PdIBr (Pmn2_1) was studied in HSEsol, where its magnetic moment per atom equals 0.00 Bohr magnetons per atom.
Within r²SCAN, La2Co3O9 (P-3m1) is found to have a magnetic moment per atom of 0.52 Bohr magnetons per atom.
Within PBE, K2SrSn4 (Cmcm) is found to have a magnetic moment per atom of 0.00 Bohr magnetons per atom.
CoFe3Sc2O9 (Cm) was studied in r2SCAN+U, where its magnetic moment per atom equals 0.07 Bohr magnetons per atom.
Within r²SCAN, GdYIr3Ga (R3m) (remark: the magnetic order is undecided) is found to have a magnetic moment per atom of 1.19 Bohr magnetons per atom.
Within r2SCAN+rVV10, TlO (R-3m) is found to have a magnetic moment per atom of 0.00 Bohr magnetons per atom.
Li4BaSrTe4 (P2/m) was studied in HSEsol, where its magnetic moment per atom equals 0.00 Bohr magnetons per atom.
Within r²SCAN, Na2CdIrO4 (P2/m) is found to have a magnetic moment per atom of 0.12 Bohr magnetons per atom.
eitelite Na2Mg(CO3)2 was studied in r²SCAN, where its magnetic moment per atom equals 0.00 Bohr magnetons per atom.
Within PBE, Ca2NiN2 (I4/mmm) is found to have a magnetic moment per atom of 0.00 Bohr magnetons per atom.
Within r²SCAN, K3Cu2O4 (Cmcm) is found to have a magnetic moment per atom of 0.00 Bohr magnetons per atom.
Within r2SCAN+D4, (SeCl3)(SO3Cl) (R-3) is found to have a magnetic moment per atom of 0.00 Bohr magnetons per atom.
Lu3Cu3Ga8 (Immm) was studied in r²SCAN, where its magnetic moment per atom equals 0.00 Bohr magnetons per atom.
Sr3Sc2O5Cl2 (I4/mmm) was studied in r2SCAN0, where its magnetic moment per atom equals 0.00 Bohr magnetons per atom.
AgSe3S6 (C2) was studied in PBE, where its magnetic moment per atom equals 0.00 Bohr magnetons per atom.
Within r²SCAN, La3Ac2Sb3As (P6_3/mcm) is found to have a magnetic moment per atom of 0.00 Bohr magnetons per atom.
AgPS3 (C2/m) was studied in r2SCAN+D4, where its magnetic moment per atom equals 0.00 Bohr magnetons per atom.
Within r²SCAN, Ni3MnFe2O8 (R3m) is found to have a magnetic moment per atom of 0.21 Bohr magnetons per atom.
Cr4CoGaSi2 (I4/mcm) was studied in r²SCAN, where its magnetic moment per atom equals 0.00 Bohr magnetons per atom.
Within r²SCAN, Y5Pt2Bi (I4/mcm) is found to have a magnetic moment per atom of 0.00 Bohr magnetons per atom.
Within PBE, BiAcTe (I4/mmm) is found to have a magnetic moment per atom of 0.00 Bohr magnetons per atom.
Within r²SCAN, La3ThO5N (Pm) is found to have a magnetic moment per atom of 0.00 Bohr magnetons per atom.
Within r²SCAN, HfTiO4 (I41/a) is found to have a magnetic moment per atom of 0.00 Bohr magnetons per atom.
Within r²SCAN, Na2PdO3 (C2/m) is found to have a magnetic moment per atom of 0.00 Bohr magnetons per atom.